HSE06 run on BaSiP2 (space group #15) finished: computed band gap = 1.51 eV
HSE06+D3 run on Sb(SO4)F3 (space group P212121) finished: computed band gap = 5.21 eV